Computed values

unsupported (111) nanosheet comprising 5 cationic layers of orthorhombic Pbcn-HfO2, indexed on a 4.9 × 5.7 × 5.2 Å cell, at +1.5% biaxial strain, bare by LDA on r²SCAN+rVV10 geometries (remark: not checked against measurements; it may have no barrier to the lower form; only metastable) -> specific surface energy (mean of both faces, relative to the equally strained crystal) 1.56 J m⁻², E − E_bulk(monoclinic P21/c, unstrained) 699.6 meV per cation, absolute value of the vacuum-level discontinuity across the film 0.00 eV
freestanding Hf0.5Zr0.5O2 membrane with (110) faces and 8 cation layers, derived from the monoclinic P21/c polymorph, Hf and Zr in alternate planes, with 1 × (O replaced by 2 Cl) on each face per 38 Å² cell by LDA on r²SCAN+rVV10 geometries (remark: not checked against measurements) -> specific surface energy (mean of both faces, relative to the crystal and free HCl and H2O at 0 K) 0.70 J m⁻², total energy referenced to the monoclinic (P21/c) bulk crystal and isolated HCl and H2O at T = 0 K 208.7 meV per cation, ΔE_bulk of the parent phase relative to the m-phase (P21/c) 0.3 meV per cation, oxygen-to-chlorine substitution energy of the bare film per O replaced by 2 Cl (reactant HCl, byproduct H2O, negative if favorable) -2.241 eV, absolute value of the vacuum-level discontinuity across the film 0.12 eV